DFT results

Task: estimate the LDA result for ZrO2 (polar orthorhombic, Pca2_1) co-doped with La on 3.12% and Sc on 3.12% of cation sites, with charge-compensating vacancies on 1.56% of the O sublattice (unstressed, disorder represented by a single Zr30LaScO63 quasirandom cell) (remark: not checked against measurements).
Answer: unit-cell edge length a 5.219 angstrom, b lattice parameter 5.022 angstrom and cell parameter c 5.052 angstrom

Task: estimate the optB88-vdW//rev-vdW-DF2 result for SiHI2 adsorbed on Cl-precovered (8.7 nm⁻²) Si-terminated NiSi2(111) (supercell area of 1.15 nm²) (remark: the same calculation in rev-vdW-DF2 missed its lab check on clean surfaces; the surface itself rearranges; an adsorbed state may be short-lived).
Answer: formation energy relative to HI(g), SiH4(g) and H2(g) -0.78 eV and adsorption energy difference from the bare surface (positive if weaker) 1.80 eV

Q: What does HSE06 give for the Ga-H pair (Ga_Al–H_i) in sapphire (Al2O3) (most stable configuration of each charge state) (remark: not checked against measurements)?
A: The change in charged-state formation energy at E_F = VBM, q = -1, hydrostatic ΔV/V = -1.5% is 191 meV, the change in charged-state formation energy at E_F = VBM, q = -1, hydrostatic ΔV/V = +1.5% is -189 meV, the strain-induced shift in formation energy under -2% in-plane biaxial strain on (001), q = -1, E_F = E_VBM is 650 meV, the strain-induced shift in formation energy under +2% in-plane biaxial strain on (001), q = -1, E_F = E_VBM is -839 meV, the change in defect formation energy at -1% strain under uniaxial stress along [100] for charge state -1, most favorable orientation, Fermi level at the VBM is 109 meV and the change in defect formation energy at +1% strain under uniaxial stress along [100] for charge state -1, most favorable orientation, Fermi level at the VBM is -152 meV.

Task: estimate the transition-state theory on RPBE//r2SCAN+rVV10 result for the reaction Si2Cl6(g) → Si2Cl5* + Cl* (dissociative adsorption) at two bonded surface atoms (bare Ge and bare Ge) on H-terminated Ge(110) except at the reaction site (1.36 nm² supercell) (remark: r2SCAN+rVV10 missed its lab check on barriers).
Answer: log10 of the gas-surface reaction rate in s⁻¹ per free site at a reactant gas pressure of 1 Torr and 300 °C -9.8, log10 of the gas-surface reaction rate in s⁻¹ per free site at a reactant gas pressure of 1 Torr and 400 °C -8.3 and log10 of the gas-surface reaction rate in s⁻¹ per free site at a reactant gas pressure of 1 Torr and 500 °C -7.2

Q: What does r2SCAN with semicore states give for a Zn atom (bonded to 4 O at 1.90 to 1.97 Å) in amorphous gallium zinc oxide with an atomic Ga:Zn ratio of 2:1 (defect-free quenched configuration #7) (remark: such values missed their lab check; a learned potential made the glass)?
A: The ⁶⁷Zn NQCC (C_Q) is 15.5 MHz.

Task: estimate the PBEsol on HSE06 geometries result for a Si vacancy (charge +1; spin moment 1 μB; 0.7 Å into the 4H-SiC from the interface; nearest its centre are C at 0.4 Å, O at 1.4 Å and C at 1.6 Å) in a stack of SiO2/4H-SiC(11-20) interface (remark: atoms' shifts narrowly missed their lab check; one small model of the interface; includes a wider rearrangement of the stack; atoms move off their sites).
Answer: initial-state Si 2p binding-energy shift caused by the defect (one atom 3.0 Å from the defect's centre, the 4th highest in value of 4 sorts there) 0.25 eV, change in Si 2p binding energy on introducing the defect (initial-state model, single-atom value, 3rd highest among 4 kinds of site 3.0 Å from the defect centre) 0.34 eV, defect-induced Si 2p BE shift without final-state effects (one atom 3.0 Å from the defect center, 2nd highest signed value of the 4 site types there) 0.41 eV, change in Si 2p binding energy on introducing the defect (initial-state model, single-atom value, highest among 4 kinds of site 3.0 Å from the defect centre) 0.66 eV, defect-induced initial-state O 1s core-level shift for one atom 3.0 Å from the defect center 2.70 eV and defect-induced initial-state C 1s core-level shift for one atom 3.1 Å from the defect center 0.15 eV

Q: What does r²SCAN give for an excess P atom in non-crystalline Ta50N32O18 (largest interstitial voids as initial sites, relaxed, arithmetic mean over sites) (remark: not checked against measurements; a learned potential made the glass; the glass settled further at some sites)?
A: The insertion energy relative to bulk P is -0.88 eV.

Task: estimate the r2SCAN+rVV10 result for K single atom on free-standing 1L 1T-PtSe2 with one V_Pt (at the first-order saddle point of the penetration path).
Answer: vertical displacement from the sheet midplane, upward positive 1.04 angstrom, atoms-in-molecules (AIM) charge on K 0.78 e, nearest-neighbor K–Se distance 2.93 angstrom and E_def of the sheet 2.09 eV

Task: estimate the r²SCAN result for an O atom (bonded to 1 In, 1 Ga and 2 Zn; 2.49 Å from the defect) at an O vacancy (charge 0; the missing O was bonded to 2 In and 2 Ga; nearest metals In at 1.9 Å, Ga at 2.1 Å, Ga at 2.2 Å, In at 2.4 Å and Zn at 2.9 Å) in a-InGaZnO (In:Ga:Zn = 2:1:2) (remark: not checked against measurements; a learned potential made the glass; it may ionize in a larger cell; with the core hole its sign may differ).
Answer: initial-state O 1s core-level binding energy shift relative to the O average in the defect-free film 0.70 eV and initial-state chemical shift of the O 1s XPS binding energy from the same atom's defect-free value 0.41 eV

Q: What does LC-ωPBE-D3(BJ)/SMD//B3LYP-D4 give for the aqueous oxidation of the Ge-H bond of Ge(GeH3)3-H (a cluster model of germanium) by H2O2 with F⁻ (3 further explicit waters, etchant at 1 mol/L, its parts already together, one-step oxidation) (remark: this method missed its lab check; B3LYP-D4 and ωB97M-V disagree, so the saddle may be misplaced; ωB97M-V's barriers for Ge and SiGe are far above those from measured etch rates)?
A: The Gibbs energy of activation at 25 °C taken as the largest increase from the reactants or any preceding minimum is 179.1 kJ mol⁻¹ and the log₁₀(k_TST/s⁻¹) per bond (25 °C, [preassociated etchant] = 1 M) is -18.6.

Q: What does HSE06 give for the Sn-vacancy pair (SnGa–VO) in monoclinic Ga2O3 (4 O around the Ga site (mean 1.84 Å) and 3 Ga around the O site (mean 1.91 Å), M = 1 μ_B for charge +2, 0 μ_B for charge +1, charge +2 in its metastable form) (remark: one charge is never the lowest (negative U); the pair isn't bound at some charges; the host also self-traps holes; such energies were too low in their lab check)?
A: The vertical photoluminescence energy for hole capture at charge +1 is 0.19 eV and the vertical optical ionization energy, hole to the valence band, initial charge state +2 is 2.17 eV.

Task: estimate the r2SCAN on r2SCAN+rVV10 geometries result for a surface N atom (bonded to 2 H and 2 Si; donating an H bond to Cl, donating 2 H bonds to O; 1.3 Å below the adsorbate-free surface's top heavy atom) beside intact adsorbed TaCl5 on β-Si3N4(0001) slab terminated by 6.0 OH and 6.0 NH per square nanometer of surface (at a coverage of 0.67/nm²) (remark: the surface is metastable, as it has a lower form; a bond of the surface opens).
Answer: Bader atomic charge q(N) in the electronic ground state -1.82 e and Bader charge of N with the core hole (hole charge included) -1.54 e